## Cs3SeO4H (P-43m), on the lattice of Cs3SO4H
HSE results
computed band gap: 3.07 eV

## NbTi3C2N2 (I4/mmm, no. 139)
HSE results
computed band gap: 0.00 eV